Computed values

Formula  Method  Remark  Result
P63/m AcBr3(11-20) on I4/mmm Ca4As2O(001)  r2SCAN+rVV10 with HSE06 band edges  -  VBM of AcBr3 relative to Ca4As2O -3.28 eV; CBM of AcBr3 relative to Ca4As2O -0.21 eV
InSb (110)/CdZnTe2 (100) [zincblende (110)], coincidence cell 3  r2SCAN+rVV10 with HSE06 band edges  this method missed its lab check  VBM of InSb relative to CdZnTe2 0.76 eV; CBM of InSb relative to CdZnTe2 -0.68 eV
cubic CdS (110)/orthorhombic BaTiO3 (010)  r2SCAN+rVV10 with HSE06 band edges  -  VBM of CdS relative to BaTiO3 1.35 eV; CBM of CdS relative to BaTiO3 -0.06 eV
BaO (100)/Ba2MgWO6 (100)  r2SCAN+rVV10 with HSE06 band edges  -  VBM of BaO relative to Ba2MgWO6 0.81 eV; CBM of BaO relative to Ba2MgWO6 -0.25 eV
La2Hf2O7 (110)/Sr3BiN (110)  r2SCAN+rVV10 with HSE06 band edges  -  VBM of La2Hf2O7 relative to Sr3BiN -4.05 eV; CBM of La2Hf2O7 relative to Sr3BiN 1.13 eV
Li3As (10-11)/CaSe (100)  r2SCAN+rVV10 with HSE06 band edges  -  VBM of Li3As relative to CaSe 1.49 eV; CBM of Li3As relative to CaSe -0.27 eV
rhombohedral BaTiO3 (11-20)/SiSe2 (010)  r2SCAN+rVV10 with HSE06 band edges  -  VBM of BaTiO3 relative to SiSe2 -0.69 eV; CBM of BaTiO3 relative to SiSe2 0.32 eV
Mg2Sn (110)/AgInSe2 (101)  r2SCAN+rVV10 with HSE06 band edges  -  VBM of Mg2Sn relative to AgInSe2 1.50 eV; CBM of Mg2Sn relative to AgInSe2 0.66 eV
CaAl4O7 (100)/MgF2 (101)  r2SCAN+rVV10 with HSE06 band edges  -  VBM of CaAl4O7 relative to MgF2 2.41 eV; CBM of CaAl4O7 relative to MgF2 -1.34 eV
SrSe (100)/BaAl2O4 (0001)  r2SCAN+rVV10 with HSE06 band edges  -  VBM of SrSe relative to BaAl2O4 2.37 eV; CBM of SrSe relative to BaAl2O4 -0.32 eV
NiO (100)/Ge (100)  r2SCAN+rVV10 with HSE06 band edges  -  VBM of NiO relative to Ge -1.65 eV; CBM of NiO relative to Ge 2.31 eV
LaYO3 (001)/ScNiSb (110)  r2SCAN+rVV10 with HSE06 band edges  -  VBM of LaYO3 relative to ScNiSb -3.04 eV; CBM of LaYO3 relative to ScNiSb 2.95 eV
R-3c Al2O3(01-12) on Pmc21 AlGaN2(010) [wurtzite (10-10)]  r2SCAN+rVV10 with HSE06 band edges  -  VBM of Al2O3 relative to AlGaN2 -1.56 eV; CBM of Al2O3 relative to AlGaN2 2.25 eV
BeS (110)/In2Se3 (10-10)  r2SCAN+rVV10 with HSE06 band edges  -  VBM of BeS relative to In2Se3 -0.74 eV; CBM of BeS relative to In2Se3 1.48 eV
Ga4GeO8 (001)/AlInAs2 (100) [zincblende (110)]  r2SCAN+rVV10 with HSE06 band edges  -  VBM of Ga4GeO8 relative to AlInAs2 -3.26 eV; CBM of Ga4GeO8 relative to AlInAs2 -0.41 eV
Si2CN4 (100)/MgCO3 (10-14)  r2SCAN+rVV10 with HSE06 band edges  -  VBM of Si2CN4 relative to MgCO3 2.35 eV; CBM of Si2CN4 relative to MgCO3 0.97 eV